Computed values

With r2SCAN meta-GGA, we obtain for the (011) surface of CaCu5Al7 (Imm2) (outermost layer CaCu2, subsurface Al and, on the other side, outermost layer CuAl, subsurface 2 Al) a surface energy averaged over both terminations of 1.39 J m⁻² and an average of the principal surface stresses (mean of both faces, tension positive) of 1.3 N/m.

Calculations on the (100) surface of LuNi4Cd (F-43m) (outermost layer 2 Ni, subsurface Lu and, on the other side, outermost layer Cd, subsurface 2 Ni) with r2SCAN meta-GGA yield a surface energy averaged over both terminations of 2.06 J m⁻² and an average of the principal surface stresses (mean of both faces, tension positive) of 1.6 N/m.

Calculations on the (001) surface of Zr2CN (P4/mmm) (ending in ZrN over ZrC and, on the other side, ending in ZrC over ZrN) with r2SCAN meta-GGA yield a surface energy averaged over both terminations of 1.65 J m⁻² and an average of the principal surface stresses (mean of both faces, tension positive) of 3.0 N/m.

With r2SCAN meta-GGA, we obtain for the (101) surface of D023 TiAl3 (I4/mmm) (ending in half a plane of Al over Al, Al, Al and Ti and, on the other side, ending in half a plane of Al over Al and Ti) a surface energy averaged over both terminations of 1.89 J m⁻² and an average of the principal surface stresses (mean of both faces, tension positive) of 2.1 N/m.

With r2SCAN meta-GGA, we obtain for the (100) surface of TaMnIrPt (Pmmm) (ending in TaPt over MnIr and, on the other side, ending in MnIr over TaPt) a surface energy averaged over both terminations of 2.54 J m⁻² and an average of the principal surface stresses (mean of both faces, tension positive) of 3.9 N/m.

With r2SCAN meta-GGA, we obtain for the (111) surface of V6GeSb (Pm-3) (outermost layer Ge, subsurface 3 V and, on the other side, outermost layer 3 V, subsurface Sb) a surface energy averaged over both terminations of 2.30 J m⁻² and an average of the principal surface stresses (mean of both faces, tension positive) of 1.0 N/m.

Calculations on the (01-12) surface of Y2CoRu3 (R-3m) (outermost layer CoRu, subsurface Y and, on the other side, outermost layer Y, subsurface 2 Ru) with r2SCAN meta-GGA yield a surface energy averaged over both terminations of 1.98 J m⁻² and an average of the principal surface stresses (mean of both faces, tension positive) of 2.7 N/m.

Calculations on the (001) surface of LaRh2Si2N (I4/mmm) (outermost layer Si, subsurface 2 Rh and, on the other side, outermost layer LaN, subsurface Si) with r2SCAN meta-GGA yield a surface energy averaged over both terminations of 1.28 J m⁻² and an average of the principal surface stresses (mean of both faces, tension positive) of 0.7 N/m.